{"compound": "amorphous Ga2O3", "system": "O atom (bonded to 3 Ga; 2.88 Å from the defect) (the higher in coupling of 2 such) at an O vacancy holding one H (charge -1; as H on metal; the missing O was bonded to 3 Ga; nearest metals Ga at 1.6 Å, Ga at 1.9 Å, Ga at 2.1 Å, Ga at 3.2 Å and Ga at 3.4 Å)", "method": "r2SCAN meta-GGA", "remark": "such values missed their lab check; a learned potential made the glass; metals trap two of the electrons", "C_Q(¹⁷O) [MHz]": 5.70, "EFG tensor asymmetry": 0.32}
{"compound": "amorphous 10:1:1 indium-gallium-zinc oxide", "system": "O atom (bonded to 4 In; 3.03 Å from the defect) at interstitial H (charge +1; as a hydroxyl; nearest metals In at 2.6 Å, In at 2.6 Å, Zn at 2.7 Å, In at 2.8 Å and In at 3.3 Å)", "method": "r2SCAN meta-GGA", "remark": "such values missed their lab check; a learned potential made the glass", "C_Q(¹⁷O) [MHz]": 1.98, "EFG tensor asymmetry": 0.45}
{"compound": "amorphous InZnO_x (In/Zn = 1/2)", "system": "O atom (bonded to 1 In and 3 Zn at 1.94 to 2.10 Å), defect-free, quenched sample 6", "method": "r2SCAN with semicore states", "remark": "such values missed their lab check; a learned potential made the glass", "C_Q(¹⁷O) [MHz]": -1.61}
{"compound": "amorphous GaZnO_x (Ga/Zn = 1/1)", "system": "O atom (bonded to 2 Ga and 1 Zn at 1.84 to 1.97 Å), defect-free, quenched sample 6", "method": "r2SCAN with semicore states", "remark": "such values missed their lab check; a learned potential made the glass; the sign means little, as η is near 1", "C_Q(¹⁷O) [MHz]": 3.86}
{"compound": "amorphous In-Zn oxide (In:Zn = 5:1)", "system": "O atom (bonded to 3 In at 2.05 to 2.22 Å), defect-free, quenched sample 3", "method": "LAK on r2SCAN geometries", "remark": "such values missed their lab check; a learned potential made the glass", "C_Q(¹⁷O) [MHz]": -3.05}
{"compound": "amorphous 2:3:1 indium-gallium-zinc oxide", "system": "O atom (bonded to 1 In, 1 Ga and 2 Zn; 2.94 Å from the defect) at an O vacancy holding one H (charge -1; as H on metal; the missing O was bonded to 1 In, 2 Ga and 1 Zn; nearest metals In at 1.6 Å, Ga at 2.0 Å, Ga at 2.1 Å, Zn at 2.7 Å and Ga at 3.5 Å)", "method": "LAK on r2SCAN geometries", "remark": "such values missed their lab check; a learned potential made the glass; it may ionize in a larger cell; metals trap two of the electrons, and in HSE06 such forms are almost never as stable as charge +1", "C_Q(¹⁷O) [MHz]": -1.02}
{"compound": "amorphous In-Ga-Zn oxide (In:Ga:Zn = 2:1:3)", "system": "O atom (bonded to 2 Ga and 1 Zn at 1.81 to 2.05 Å), defect-free, quenched sample 5", "method": "r2SCAN with semicore states", "remark": "such values missed their lab check; a learned potential made the glass", "C_Q(¹⁷O) [MHz]": 4.53}
{"compound": "amorphous 1:3:2 indium-gallium-zinc oxide", "system": "O atom (bonded to 2 In and 1 Ga; 3.54 Å from the defect) at interstitial H (charge +1; as a hydroxyl; nearest metals Ga at 2.4 Å, Ga at 2.5 Å, Ga at 2.5 Å, Zn at 2.6 Å and In at 3.1 Å)", "method": "LAK on r2SCAN geometries", "remark": "such values missed their lab check; a learned potential made the glass", "C_Q(¹⁷O) [MHz]": 4.46}
{"compound": "amorphous GaZnO_x (Ga/Zn = 1/2)", "system": "O atom (bonded to 3 Zn; 3.05 Å from the defect) at an O vacancy holding two H (charge +2; as one H on metal and a hydroxyl; the missing O was bonded to 1 Ga and 3 Zn; nearest metals Zn at 1.7 Å, Zn at 2.0 Å, Zn at 2.9 Å, Ga at 3.0 Å and Zn at 3.1 Å)", "method": "r2SCAN meta-GGA", "remark": "such values missed their lab check; a learned potential made the glass; includes a lasting rearrangement of the glass; the sign means little, as η is near 1", "C_Q(¹⁷O) [MHz]": -4.06, "EFG tensor asymmetry": 1}
{"compound": "amorphous InGaO_x (In/Ga = 2/1)", "system": "O atom (bonded to 2 In and 1 Ga; 3.36 Å from the defect) at an O vacancy (charge +2; the missing O was bonded to 3 In; nearest metals In at 2.3 Å, In at 2.6 Å, Ga at 2.9 Å, In at 3.3 Å and Ga at 3.4 Å)", "method": "HSE06 on r2SCAN geometries", "remark": "such values missed their lab check; a learned potential made the glass", "C_Q(¹⁷O) [MHz]": 6.19}
{"compound": "amorphous InGaZnO4", "system": "O atom (bonded to 3 In; 3.11 Å from the defect) (the lower in coupling of 2 such) at an O vacancy with one H 2.6 Å away (charge -1; as H on metal; the missing O was bonded to 1 In, 1 Ga and 1 Zn; the metals nearest to the vacant site are In at 1.5 Å, Ga at 1.6 Å, Ga at 2.6 Å, Ga at 3.5 Å and Ga at 3.6 Å)", "method": "LAK on r2SCAN geometries", "remark": "such values missed their lab check; a learned potential made the glass; the structure isn't a minimum in HSE06; metals trap two of the electrons, and in HSE06 such forms are almost never as stable as charge +1", "C_Q(¹⁷O) [MHz]": 4.39}
{"compound": "amorphous In-Ga-Zn oxide (In:Ga:Zn = 1:4:1)", "system": "O atom (bonded to 3 Ga; 2.81 Å from the defect) at an O vacancy (charge +2; the missing O was bonded to 2 Ga and 1 Zn; nearest metals Ga at 1.9 Å, Zn at 2.1 Å, Ga at 2.6 Å, Ga at 3.4 Å and Ga at 3.4 Å)", "method": "LAK on r2SCAN geometries", "remark": "such values missed their lab check; a learned potential made the glass; includes a lasting rearrangement of the glass", "C_Q(¹⁷O) [MHz]": 5.55}
{"compound": "amorphous GaZnO_x (Ga/Zn = 2/1)", "system": "O atom (bonded to 3 Ga and 1 Zn; 3.11 Å from the defect) at an O vacancy holding two H (charge +2; as one H on metal and a hydroxyl; the missing O was bonded to 2 Ga and 1 Zn; nearest metals Ga at 1.7 Å, Zn at 2.0 Å, Ga at 2.5 Å, Zn at 2.9 Å and Ga at 3.1 Å)", "method": "HSE06 on r2SCAN geometries", "remark": "such values missed their lab check; a learned potential made the glass; includes a lasting rearrangement of the glass", "C_Q(¹⁷O) [MHz]": -1.80}
{"compound": "amorphous 3:1:1 indium-gallium-zinc oxide", "system": "O atom (bonded to 4 In; 2.65 Å from the defect) at an O vacancy (charge 0; the missing O was bonded to 2 In and 2 Zn; nearest metals Zn at 1.5 Å, In at 1.9 Å, In at 2.3 Å, Zn at 2.3 Å and Zn at 3.5 Å)", "method": "r2SCAN meta-GGA", "remark": "such values missed their lab check; a learned potential made the glass; it may ionize in a larger cell", "C_Q(¹⁷O) [MHz]": 3.33, "EFG tensor asymmetry": 0.68}
{"compound": "amorphous InGaO_x (In/Ga = 3/1)", "system": "O atom (bonded to 3 In at 2.05 to 2.18 Å), defect-free, quenched sample 8", "method": "r2SCAN with semicore states", "remark": "such values missed their lab check; a learned potential made the glass", "C_Q(¹⁷O) [MHz]": 5.39}
{"compound": "amorphous 5:1:6 indium-gallium-zinc oxide", "system": "O atom (bonded to 2 In and 2 Zn; 2.77 Å from the defect) at interstitial H (charge +1; as a hydroxyl; nearest metals In at 2.5 Å, In at 2.6 Å, In at 2.7 Å, Ga at 2.7 Å and Zn at 3.0 Å)", "method": "HSE06 on r2SCAN geometries", "remark": "such values missed their lab check; a learned potential made the glass; the sign means little, as η is near 1", "C_Q(¹⁷O) [MHz]": -2.27}
{"compound": "amorphous 1:2:1 indium-gallium-zinc oxide", "system": "O atom (bonded to 1 In, 1 Ga and 2 Zn at 1.92 to 2.19 Å), defect-free, quenched sample 6", "method": "r2SCAN with semicore states", "remark": "such values missed their lab check; a learned potential made the glass", "C_Q(¹⁷O) [MHz]": -1.88}
{"compound": "amorphous Ga-Zn oxide (Ga:Zn = 5:1)", "system": "O atom (bonded to 2 Ga and 1 Zn at 1.79 to 2.09 Å), defect-free, quenched sample 6", "method": "LAK on r2SCAN geometries", "remark": "such values missed their lab check; a learned potential made the glass", "C_Q(¹⁷O) [MHz]": 4.55}
{"compound": "amorphous In2O3", "system": "O atom (bonded to 4 In; 3.93 Å from the defect) at interstitial H (charge -1; as a hydroxyl; nearest metals In at 2.6 Å, In at 2.7 Å, In at 2.7 Å, In at 2.7 Å and In at 2.9 Å)", "method": "LAK on r2SCAN geometries", "remark": "such values missed their lab check; a learned potential made the glass; it may ionize in a larger cell; metals trap two of the electrons, and in HSE06 such forms are almost never as stable as charge +1", "C_Q(¹⁷O) [MHz]": 2.29}
{"compound": "amorphous In-Zn oxide (In:Zn = 1:3)", "system": "O atom (bonded to 4 Zn at 1.93 to 2.07 Å) (the higher in coupling of 2 such), defect-free, quenched sample 5", "method": "r2SCAN with semicore states", "remark": "such values missed their lab check; a learned potential made the glass", "C_Q(¹⁷O) [MHz]": 1.97}
{"compound": "amorphous InZnO_x (In/Zn = 2/1)", "system": "O atom (bonded to 2 In and 1 Zn; 2.63 Å from the defect) at an O vacancy holding one H (charge +1; as H on metal; the missing O was bonded to 3 In and 1 Zn; nearest metals In at 2.1 Å, Zn at 2.4 Å, In at 2.6 Å, In at 2.7 Å and In at 3.0 Å)", "method": "r2SCAN meta-GGA", "remark": "such values missed their lab check; a learned potential made the glass; includes a lasting rearrangement of the glass", "C_Q(¹⁷O) [MHz]": -2.57, "EFG tensor asymmetry": 0.63}
{"compound": "amorphous 4:1:1 indium-gallium-zinc oxide", "system": "O atom (bonded to 1 In and 3 Zn; 3.79 Å from the defect) at interstitial H (charge -1; as a hydroxyl; nearest metals Zn at 2.4 Å, In at 2.5 Å, Zn at 2.7 Å, In at 2.8 Å and In at 3.0 Å)", "method": "LAK on r2SCAN geometries", "remark": "such values missed their lab check; a learned potential made the glass; it may ionize in a larger cell; metals trap two of the electrons, and in HSE06 such forms are almost never as stable as charge +1", "C_Q(¹⁷O) [MHz]": 2.97}
{"compound": "amorphous In-Ga-Zn oxide (In:Ga:Zn = 2:2:1)", "system": "O atom (bonded to 1 In, 1 Ga and 1 Zn; to 1 In and 2 Ga without the defect; 3.69 Å from the defect) at interstitial H (charge +1; as a hydroxyl; nearest metals In at 2.7 Å, Zn at 2.9 Å, In at 3.0 Å, Zn at 3.0 Å and In at 3.0 Å)", "method": "LAK on r2SCAN geometries", "remark": "such values missed their lab check; a learned potential made the glass; includes a lasting rearrangement of the glass", "C_Q(¹⁷O) [MHz]": 4.52}
{"compound": "amorphous InZnO_x (In/Zn = 1/1)", "system": "O atom (bonded to 3 Zn; to 1 In and 3 Zn without the defect; 2.26 Å from the defect) at an O vacancy (charge +2; the missing O was bonded to 1 In and 2 Zn; nearest metals Zn at 2.0 Å, In at 2.1 Å, Zn at 2.4 Å, Zn at 3.4 Å and Zn at 3.4 Å)", "method": "LAK on r2SCAN geometries", "remark": "such values missed their lab check; a learned potential made the glass; includes a lasting rearrangement of the glass", "C_Q(¹⁷O) [MHz]": 2.82}